Within DFT-r2SCAN, B at the Σ11 (113)[1-10] symmetric tilt grain boundary in fcc Ag (one solute atom per 0.70 nm²) (remark: not checked against measurements) is found to have a free-surface segregation energy, ΔE_seg^FS, relative to interstitial solute in bulk Ag, for the lowest-energy site on either fracture surface (negative = segregation favored) of -0.23 eV.